{"compound": "monoclinic Ge₃S₂Se", "space_group": "P2₁/m, #11", "system": "P substituting for S (site 1 of 2), doped with 12.5% phosphorus", "method": "r2SCAN+rVV10", "calculated width of the largest electronic gap close to E_F [eV]": 0.425, "calculated gap between the highest occupied and lowest unoccupied levels [eV]": 0.000}
{"compound": "CuC₃NH₄I", "system": "ultrathin sheet", "method": "r2SCAN+rVV10", "EA [eV]": 3.5}